{"compound": "Hf(CH3)2* dissociation to Hf(CH2)(CH3)* + H* on the HfN(100) surface exposing both Hf and N", "method": "harmonic transition-state theory on optB88-vdW//rev-vdW-DF2", "remark": "the same calculation in rev-vdW-DF2 missed its lab check on barriers; the program warned about an electronic state; the barrier may be too low, as DFT didn't follow the whole path", "log10 of the forward rate coefficient in s⁻¹ at 200 °C": 6.2, "log10 of the forward rate coefficient in s⁻¹ at 300 °C": 7.4, "log10 of the forward rate coefficient in s⁻¹ at 400 °C": 8.2, "log10 kb (s⁻¹ per site, unit coverages) at 300 °C": 5.7}
{"compound": "amorphous multicomponent oxide with In, Ga and Zn cations in a mole ratio of 4:2:3", "system": "O atom (bonded to 3 In; 2.90 Å from the defect) at an O vacancy (charge +2; the missing O was bonded to 1 In, 1 Ga and 1 Zn; nearest metals Zn at 2.2 Å, In at 2.2 Å, Ga at 2.3 Å, Zn at 3.3 Å and In at 3.4 Å)", "method": "r2SCAN meta-GGA", "remark": "not checked against measurements; a learned potential made the glass; without the cell's charged background, about 0.2 eV higher per unit of positive charge; with the core hole its sign may differ", "O 1s BE shift (initial state only) vs. mean O BE of the defect-free film [eV]": 0.06, "initial-state chemical shift of the O 1s XPS binding energy from the same atom's defect-free value [eV]": 0.11}
{"compound": "gas-phase reaction InHBr2 → InHBr + Br", "method": "a collision-limit estimate on r2SCAN-D4//PBE0-D3(BJ)", "remark": "not checked against measurements", "log10 of the upper limit to the high-pressure-limit rate constant (s⁻¹) at 200 °C": -19.4, "log10 of the upper limit to the high-pressure-limit rate constant (s⁻¹) at 300 °C": -13.1, "log10 of the upper limit to the high-pressure-limit rate constant (s⁻¹) at 400 °C": -8.7}
{"compound": "wurtzite polymorph of Al0.67Sc0.33N with P substituting for 8.33 of every 100 anions", "system": "stress-free, one quasi-random Al32Sc16P4N44 cell", "method": "r2SCAN+rVV10", "remark": "this method missed its lab check", "k_t² [%]": 10.6}
{"compound": "gas-phase ion-pair formation e⁻ + HfCp(OH)3 → HfCp(OH)2⁺ + OH⁻ + e⁻", "method": "r2SCAN-D4//ωB97X-D3(BJ)", "remark": "not checked against measurements", "thermodynamic threshold energy at 0 K [eV]": 9.58}
{"compound": "rhodium aluminide (RhAl)", "space_group": "Pm-3m", "system": "in shear on (112) along [-1-11], other stresses relaxed", "method": "r2SCAN meta-GGA", "remark": "this method missed its lab check", "ideal shear strength (ISS) taken as the first peak in true stress [GPa]": 13.8, "ideal-strength-to-shear-modulus ratio": 0.118}
{"compound": "Ga-site-doped InGaZnO4 (R3m, Hf/(Hf + Ga) = 6.25 at.%, N_Hf = 7.7×10²⁰ cm⁻³)", "system": "crystal with Ga and Zn in separate layers, periodic array of neutral dopants, at the undoped r2SCAN lattice, no spin-orbit coupling", "method": "r2SCAN meta-GGA", "remark": "not checked against measurements", "free-electron count per dopant": 1}
{"compound": "alpha-quartz silica", "system": "B-for-Si substitution next to a C-for-O substitution, in its lowest form at each charge", "method": "r2SCAN meta-GGA", "remark": "not checked against measurements", "relaxation volume for q = +1, EF at the VBM [Å^3]": -14.1, "defect relaxation volume in charge state +1 at EF = E_CBM [Å^3]": 0.8, "strain derivative of the defect formation energy, dE_f/dε, for biaxial tension in the (001) plane, q = +1, EF at the VBM [meV/%]": 156, "strain derivative of the defect formation energy for uniaxial stress along [100] (tensile strain positive), charge state +1, EF at the VBM, minimum over defect orientations [meV/%]": 26, "maximum strain derivative of the defect formation energy over orientations, uniaxial tension along [100], charge state +1, Fermi level at the VBM [meV/%]": 142}